Calculated properties

GGA-PBEsol gives the (10-10) surface of ZnIr2Sn2 [P-3m1] (11.3 Å film) a work function of 4.7 eV.
N12 gives the (010) surface of TiMo8 [C2/m] (8.8 Å film) a work function of 4.2 eV.